DFT results

formula	space group	case	measured	method	remark	result
MnFeNi2	I-4m2	(100) surface, 7.0 Å film	-	DFT (LDA)	not the ground state; doubtful: it includes the strain energy of another functional's geometry	surface energy 3.23 J/m²
NbSiC2	P63mc	neutral C-on-Si antisite, 32-atom cell, from the pure elements	-	DFT-PBEsol	doubtful: it includes the strain energy of another functional's geometry	formation energy 4.17 eV
Zn2SrN2(110) surface	P2/m, monoclinic	film thickness 7.6 Å	-	PET-OMat-S (machine-learned potential)	-	surface energy 0.22 J/m²
Mo2WNbS8	Pmm2, orthorhombic	-	-	PBE+D3(BJ)	-	density of states within about 0.4 eV of the Fermi level 0.233 states/eV per atom
ZnAl6SiN8	Pm	neutral N vacancy (site 5 of 6), 32-atom cell	-	r2SCAN0	doubtful	calculated widest gap near the Fermi level 2.396 eV
SnHfSiGeO8	I-4m2, tetragonal	neutral vacant O site (VO) (3-fold site), 24-atom cell, chemical potentials of the pure elements	-	DFT-PBEsol	-	formation energy 3.52 eV
Ti2W3	C2/m	(100) surface, 19.3 Å film	-	rev-vdW-DF2	-	work function 4.58 eV
NbTiSi4(110) surface	F222, orthorhombic	film thickness 6.2 Å	-	DFT-PBE	-	work function 3.97 eV
SnNiSb2(11-20) surface	R3m, rhombohedral	film thickness 6.3 Å	-	DFT-r2SCAN	doubtful: it includes the strain energy of another functional's geometry	surface energy 0.38 J/m²
Sc6MgCdC2	Fm-3m	-	-	SevenNet-l3i5 (machine-learned potential)	-	volume 19.2 Å³ per atom
ordered Sn0.5Ge0.5S0.25Se0.75	R3m, rhombohedral	neutral Sn-on-S antisite (SnS), 32-atom cell, chemical potentials of the pure elements	-	DFT-PBEsol	doubtful: it includes the strain energy of another functional's geometry	formation energy 1.81 eV
SiC	R3m	(11-20) surface, 7.7 Å film	SiC (hexagonal, P63mc): mean surface energy = 3 J/m²	DFT-PBEsol	-	surface energy 2.88 J/m²
NbTa2N3	R32, rhombohedral	substitutional vanadium on the Ta site, sublattice concentration 1/8	-	optB88-vdW	doubtful: it includes the strain energy of another functional's geometry	substitution energy 0.24 eV
VTiSi4(010) surface	P2/c, monoclinic	film thickness 16.9 Å	-	DFT-PBE	-	surface energy 1.87 J/m²
Sn2GeSeTe2(11-20) surface	P3m1, trigonal	film thickness 4.3 Å	-	HSEsol	-	electron affinity 3.84 eV
L12 Pt3Pd(111) surface	-	film thickness 4.6 Å	-	LDA (VWN)	doubtful: it includes the strain energy of another functional's geometry	surface energy 2.14 J/m²